Calculated properties

crystal, symmetry, system, functional, result
MgIn2SnN4, Pmn21, (230) surface, DFT-r2SCAN, surface energy 1.6 J/m2
NaCl (100) deposited on BaCO3 (101), -, -, r²SCAN+rVV10, work of separation 0.356 J/m²; shortest distance across 2.40 Å; interface dipole 0.902 eV
BaS (100) deposited on Ba5Sb4 (001), -, -, r²SCAN+rVV10, work of separation 0.498 J/m²; shortest distance across 3.11 Å; interface dipole 0.254 eV
ZrN (100) deposited on cubic ZnS (110), -, -, r²SCAN+rVV10, shortest distance across 2.73 Å; interface dipole -1.88 eV